Simulation summary

According to GGA-PBEsol, intermetallic LaIn2Al in P4/mmm, tetragonal has a density of states N(E) averaged over approximately EF ± 0.2 eV of 0.513 states/eV per atom, a G_Hill of 37.48 GPa, a Hill-averaged Young's modulus of 93.42 GPa, an elastic tensor component C11 of 105.6 GPa, an elastic tensor component C12 of 36.48 GPa and an elastic tensor component C13 of 39.89 GPa.